Simulation summary

LAK on r2SCAN geometries predicts that an O atom (bonded to 2 In and 2 Zn; to 2 In and 1 Zn without the defect; 2.55 Å from the defect) at an O vacancy holding two H (charge 0; as two H on metals; the missing O was bonded to 1 Ga and 3 Zn; nearest metals Zn at 1.7 Å, Zn at 1.9 Å, Zn at 2.5 Å, Ga at 3.1 Å and In at 3.4 Å) in amorphous InGaZnO4 (remark: such values missed their lab check; a learned potential made the glass) has a quadrupole coupling C_Q of ¹⁷O of -3.64 MHz.
r2SCAN+rVV10 gives adsorbed CO<sub>2</sub> on unpassivated Si(100) with a p(2×2) buckled-dimer reconstruction (coverage 0.85 per nm², intact) a deformation energy of the surface of 0.31 eV, a deformation energy of the adsorbate of 3.54 eV, an interaction energy of the deformed adsorbate and surface of -5.04 eV, a nonlocal dispersion term of the adsorption energy of -0.12 eV, a zero-point energy change on adsorption of 0.01 eV and a highest harmonic wavenumber of the adsorbate of 1810 cm-1.
r2SCAN+rVV10//rev-vdW-DF2 gives the loss of one H atom from adsorbed BH<sub>3</sub> to the Ir(111) surface, leaving BH<sub>2</sub>* and H* (remark: not checked against measurements) a reaction energy (each species adsorbed separately) of -0.03 eV.
RPBE + defect scattering theory gives Al incorporated on the Ti sublattice in titanium monosilicide (TiSi) [Pnma] (remark: not checked against measurements; only the initial slope, as a whole at.% may add far less) a residual resistivity in the dilute limit (averaged over directions) of 48.9 μΩ cm per at.%.
PBEsol on HSE06 geometries predicts that N incorporated on the O sublattice next to F at an interstitial site in m-hafnia (charge -1, spin 1/2, on the O site with 3 Hf at a mean 2.08 Å, about C1 symmetry) (remark: this charge is never the stable one) has a net spin on all the F atoms of 0.10 electrons, a net spin on all the Hf atoms of 0.02 electrons, a net spin on all the N atoms of 0.72 electrons and a net spin on all the O atoms of 0.16 electrons.
harmonic transition-state theory on optB88-vdW//rev-vdW-DF2 predicts that the elementary step *SiCl<sub>2</sub>N(C(CH<sub>3</sub>)(NCH<sub>3</sub>))(CH<sub>3</sub>) → *SiClN(C(CH<sub>3</sub>)(NCH<sub>3</sub>))(CH<sub>3</sub>) + *Cl over CoSi<sub>2</sub>(111) (Si-terminated) (remark: the same calculation in rev-vdW-DF2 missed its lab check on barriers) has a log10 of the forward rate constant in s⁻¹ (200 °C) of 6.3, a log10 of the forward rate constant in s⁻¹ (300 °C) of 7.5, a log10 of the forward rate constant in s⁻¹ (400 °C) of 8.3 and a log10 of the backward rate constant in s⁻¹ (300 °C, per site at unit coverages) of 9.3.
RPBE//rev-vdW-DF2 predicts that the cyclo-CH(O)CHCHCHCH adsorption structure on Ru(0001) (remark: the same calculation in rev-vdW-DF2 missed its lab check) has a formation energy (against H2O(g), CH4(g) and H2(g)) of 6.70 eV.
binary-encounter-Bethe (BEB) theory on Hartree-Fock orbitals with an ωB97M-V threshold gives gaseous FCN (name: cyanogen fluoride) (remark: not checked against measurements) a total electron-impact ionization cross section at 200 eV of 3.40 Å², a total electron-impact ionization cross section at 500 eV of 2.17 Å² and a total electron-impact ionization cross section at 1000 eV of 1.36 Å².
r2SCAN predicts that lithium tantalate (LiTaO<sub>3</sub>) [R3c] (LiNbO3-type structure, in compression along [0001], other stresses relaxed) has a true compressive stress (at 0.8% compressive strain) of 1.90 GPa, a true compressive stress (at 2% compressive strain) of 4.75 GPa, a true compressive stress (at 4% compressive strain) of 9.56 GPa, a true compressive stress (at 6% compressive strain) of 14.2 GPa, a true compressive stress (at 8% compressive strain) of 18.9 GPa and a true compressive stress (at 10% compressive strain) of 23.6 GPa.
r2SCAN on HSE06 geometries gives Mg incorporated on the Al sublattice in alpha-aluminum oxide (charge 0, spin 1/2, about C1 symmetry, nucleus: O with 3 Al at 1.81 to 1.93 Å and 1 Mg at 1.94 Å, 2.95 Å from the atom with the most spin) (remark: in a test radical the isotropic part was over 25% off the all-electron value) an isotropic ¹⁷O hyperfine coupling a of -2.57 MHz and an axial ¹⁷O hyperfine coupling b (A∥ = a + 2b) of -4.77 MHz.
HSE06//r2SCAN+rVV10 predicts that hydroxylated bixbyite In<sub>2</sub>O<sub>3</sub>(111), with 3.4 bridging OH per nm², after replacing 1.1 OH per nm² by Br (1.78 nm² cell) has a highest occupied level of the slab's upper half (relative to vacuum) of -7.16 eV and a lowest unoccupied level of the slab's upper half (relative to vacuum) of -4.38 eV.
r2SCAN with HSE06 band edges predicts that Mo at an interstitial site in hexagonal lanthana [P-3m1] (remark: a lower state may be missing; a charge may not be stable) has a zero phonon line (hole capture at charge +1) of 3.02 eV, a relaxation energy (hole capture at charge +1) of 1.04 eV, a mean phonon energy (hole capture at charge +1) of 40 meV, a lower bound on the Huang Rhys factor (hole capture at charge +1) of 26.1, a classical barrier to nonradiative capture (hole capture at charge +1) of 0.95 eV and an emission width at 300 K (hole capture at charge +1) of 0.59 eV.
r2SCAN predicts that Al at the Σ5 (210)[001] symmetric tilt grain boundary in fcc Cu (substituting for Cu, 1.17 solute atoms per nm²) has a shortest Al-Cu distance of 2.63 Å, a Bader charge of the Al solute of 1.43 e and an expansion normal to the boundary, relative to the clean one of 0.04 Å.
r2SCAN + harmonic transition-state theory predicts that near-interfacial V_O in an amorphous Al<sub>2</sub>O<sub>3</sub>/InGaZn<sub>4</sub>O<sub>7</sub> bilayer, both layers amorphous (6.7 Å into the amorphous InGaZn4O7 from interface 2, total charge 0, reaction: the O vacancy + H2 → 2 H on its cations) (remark: one path at one site in one model; the products have a lower arrangement; only H's modes are counted; no tunnelling; not checked against measurements) has a kinetic isotope effect on the reverse rate, hydrogen over deuterium (at 125 °C) of 2.2 and a kinetic isotope effect on the reverse rate, hydrogen over deuterium (at 400 °C) of 1.7.
ωB97X-V gives the product complex of the gas-phase ligand exchange RuF5 + AlH3 → RuHF4 + AlH2F (quartet) (remark: a structure keeps a stray imaginary mode) a F-Al distance (shorter additional bond between the two reactants) of 1.81 Å, a F-Al Mayer bond order (shorter additional bond between the two reactants) of 0.62, a F-Al distance (longer additional bond between the two reactants) of 1.82 Å, a F-Al Mayer bond order (longer additional bond between the two reactants) of 0.61, a total Hirshfeld charge on the first reactant's atoms of -0.44 e and a net spin population on the first reactant's atoms of 2.06.
r2SCAN+rVV10 predicts that the band of the bend of OH bonded to Si (the higher in wavenumber of 2 such; one mode per cell) at the reacting site after the step Hf-O-H* + SiCl4 → Hf-O-SiCl3* + HCl (earlier: HfCl4 binds at O-H and loses Cl as HCl, then H2O replaces the grafted group's Cl with OH, releasing HCl (three times)) on α-cristobalite SiO<sub>2</sub>(101) surface with 4.9 single silanol groups per nm² (1.6 nm² cell) (remark: not checked against measurements; the product may have lower forms) has an infrared intensity (per cell, field normal to the surface) of 4.2 km/mol.
r2SCAN+rVV10 predicts that single Ni atom on freestanding 1H-WSe<sub>2</sub> monolayer with two adjacent Se column vacancies (four Se atoms missing) (at the transition state for passing through) has a distance from the sheet's mid-plane of 0.00 Å, a Bader charge of Ni of -0.49 e, a Hirshfeld moment of Ni of 0.33 μB, a net spin moment of 2 μB, a shortest Ni-W distance of 2.23 Å and a deformation energy of the sheet of 2.19 eV.
PBEsol on HSE06 geometries gives interstitial H (charge +1; 6.7 Å into the amorphous SiO2 from the interface; nearest its centre are H at 0.0 Å, O at 1.0 Å and O at 2.3 Å) in a stack of monoclinic HfO<sub>2</sub>(001) film on an amorphous SiO<sub>2</sub> substrate (remark: atoms' shifts narrowly missed their lab check; one small model of the interface) an initial-state O 1s binding-energy shift caused by the defect (one atom 3.7 Å from the defect's centre) of 0.65 eV.
r2SCAN gives an O atom (bonded to 2 In and 1 Ga; to 2 In and 2 Ga without the defect; 2.84 Å from the defect) at an O vacancy holding two H (charge 0; as two H on metals; the missing O was bonded to 1 In and 2 Ga; nearest metals Ga at 1.9 Å, In at 2.4 Å, In at 3.1 Å, Ga at 3.3 Å and Ga at 3.4 Å) in amorphous In-Ga oxide (In:Ga = 1:2) (remark: such values missed their lab check; a learned potential made the glass; includes a lasting rearrangement of the glass) a quadrupole coupling C_Q of ¹⁷O of 5.85 MHz and a field-gradient asymmetry η of 0.48.
optB88-vdW//rev-vdW-DF2 gives the reaction CHNH* → HCN* + H* on Mo/Si-terminated tetragonal MoSi2(110) (remark: the same calculation in rev-vdW-DF2 missed its lab check) an activation barrier from the adsorbed reactant of 1.37 eV.
scalar-relativistic MP2 predicts that a free pair of neutral arsenic and zirconium atoms (lowest electronic state found, classical scattering by the repulsive part of the potential, by centre-of-mass energy) (remark: not checked against measurements) has a momentum-transfer cross section (at 100 eV) of 4.52 Å², a momentum-transfer cross section (at 300 eV) of 2.78 Å², a momentum-transfer cross section (at 1000 eV) of 1.47 Å² and a momentum-transfer cross section (at 3000 eV) of 0.790 Å².
PBE0-D3(BJ)/SMD//B3LYP-D4 predicts that Ga-As bond breaking by OH⁻(aq) in GaAs modeled as a GaCl<sub>2</sub>(H<sub>2</sub>O)-AsH<sub>2</sub> cluster (3 further explicit waters, etchant at 1 mol/L, hydrolysis) (remark: this method missed its lab check; includes the metal's uptake of water; the metal may hold too few waters) has a Gibbs energy of the reactant complex relative to the separated reactants (25 °C) of -61.2 kJ/mol, a Gibbs energy of the first transition state relative to the separated reactants (Ga-As breaks, 25 °C) of 49.2 kJ/mol, a Gibbs energy of the intermediate relative to the separated reactants (with the bond broken and no new group other than water on the metal, 25 °C) of 20.6 kJ/mol and a Gibbs energy of the product complex relative to the separated reactants (25 °C) of -48.2 kJ/mol.
HSE06 on r2SCAN geometries predicts that a Ga atom (bonded to 6 O; 2.95 Å from the defect) at an O vacancy holding two H (charge +2; as one H on metal and a hydroxyl; the missing O was bonded to 3 Ga; nearest metals Ga at 2.0 Å, Ga at 2.2 Å, Ga at 2.6 Å, Ga at 3.2 Å and Ga at 3.4 Å) in amorphous indium-gallium oxide (1:5 In:Ga) (remark: such values missed their lab check; a learned potential made the glass) has a quadrupole coupling C_Q of ⁷¹Ga of -7.1 MHz.
HSE06 on r2SCAN geometries gives an O atom (bonded to 1 In, 1 Ga and 1 Zn at 1.83 to 2.12 Å) in amorphous 5:1:3 indium-gallium-zinc oxide (defect-free, quenched sample 2) (remark: such values missed their lab check; a learned potential made the glass) a quadrupole coupling C_Q of ¹⁷O of 4.74 MHz.
rev-vdW-DF2 predicts that SiH<sub>2</sub>F* on Si-terminated C54-TiSi<sub>2</sub>(111) has a shortest bond from adsorbate Si to surface Si of 2.34 Å, a shortest bond from adsorbate Si to surface Ti of 2.72 Å, a shortest bond from adsorbate H to surface Ti of 1.99 Å, a F-Si bond length within the adsorbate of 1.62 Å and a longest Si-H bond length within the adsorbate of 1.56 Å.
HSE06-D3(BJ)//r2SCAN+rVV10 predicts that the reaction Zr(C2H5)2* + F* + C2H6(g) → Zr(C2H5)3* + HF(g) at a top Zr atom (originally bonded to already come out onto the surface, 6.4 Å from its site, and has 6 F) on fluorinated m-ZrO<sub>2</sub>(-111), F areal density 18.0 × 10¹⁴ cm⁻² (in a rebuilt form of the surface, 1.33 nm² cell) (remark: not checked against measurements; includes a rearrangement of the surface; the surface has many rebuilt forms, and lower ones may exist; the surface is metastable, as it has a lower form) has a reaction energy of the ligand's uptake of 2.59 eV.
HSE06-D3(BJ)//r2SCAN+rVV10 predicts that SiHCl3 adsorbed on NH<sub>2</sub>/OH/NH-terminated amorphous Si<sub>2</sub>N<sub>2</sub>O (1.7, 3.4 and 3.4 groups/nm², respectively) (1.18 nm² cell) (remark: not checked against measurements; includes a surface proton's move; one patch of a glass that a learned potential made; the slab has a lower form) has a molecular adsorption energy (negative if bound) of -0.67 eV.
ωB97M-V//ωB97X-D3(BJ) gives gaseous InOBr (name: bromooxoindium) a O 2p share of the orbital emptied by vertical ionization of 89 %, a In 5p share of the orbital emptied by vertical ionization of 7 % and a root-mean-square radius of the orbital emptied by vertical ionization of 1.1 Å.
r2SCAN+rVV10 gives OH/H<sub>2</sub>O-terminated GaN(0001) (3:1, one ligand on every top Ga) after OH-to-Br exchange at 2.9 sites/nm² (1.05 nm² cell) (remark: a rebuilt layer, which a real surface needn't reach; the polar slab has an unscreened field; the starting surface has a lower form) a mean Bader charge (added Br bonded to 1 Ga) of -0.55 e and a mean Br-Ga bond length (added Br bonded to 1 Ga) of 2.325 Å.
HSE06 (partly with r2SCAN force constants) + T-matrix and Boltzmann transport predicts that Ti incorporated on the C sublattice in beta-silicon carbide (charge +2, Ti relaxed off the site, like an interstitial beside a vacancy, no free-carrier scattering, 1e20 defects/cm³, 300 K, relaxation-time approximation) (remark: the same calculation in r2SCAN missed its lab check on dopants that give free carriers; the defect's scattering is probably a little low; may not be converged in the phonon mesh; from a small supercell, whose images affect the defect strongly) has a phonon frequency (below which 50% of the heat is carried) of 1.9 THz and a phonon mean free path (below which 50% of the heat is carried) of 3700 nm.
RPBE//r2SCAN+rVV10 gives the reaction HCl(g) → Cl(surface) + 1/2 H2(g) on Cl adsorbed on clean GaAs(110), coverage 4.4 nm⁻² (1.35 nm² cell) (remark: r2SCAN+rVV10 missed its lab check on metals; a rebuilt layer, which a real surface needn't reach) a mean reaction energy (from zero up to this coverage) of -0.57 eV.
r2SCAN predicts that molecular O<sub>2</sub> at an interstitial site in a-Ga-Zn-O (Ga:Zn atomic ratio 2:1) (charge 0, as a triplet O2 molecule, with O bonded to no metal, and O bonded to Zn at 2.49 Å) (remark: a learned potential made the glass) has a O-O bond length of 1.214 Å, a highest harmonic wavenumber of the defect's atoms, with the host held of 1525 cm-1 and a mean Bader charge of that O of -0.06 e.